[r²SCAN+rVV10] amorphous In2O3, reaction In-O + NH3 → In-NH2 + H-O of one molecule with one In-O bond, at one 2.1 Å bond picked for a low transition state, with the attacked In bonded to 5 O, and the leaving O to 4 In at angles of 109°, 122° and 123° to the bond, before the molecule comes (remark: a learned potential made the glass): Bader charge of the attacked In = 1.89 e, Bader charge of the leaving O = -1.26 e
[HSE] regular Si–O bond in the interfacial region of Si₄O₅N₂ on Si(001), 1.4 Å into the amorphous Si4O5N2 from interface 1, total charge 0, reaction: among the atoms of Si-O + H2O, a step that breaks O-H and forms Si-O and O-H (remark: one path at one site in one model; an end point may not be fully relaxed; not checked against measurements): energy of the initial state relative to the neutral site alone and H2O in the gas = -0.18 eV, energy of the final state relative to the neutral site alone and H2O in the gas = 0.74 eV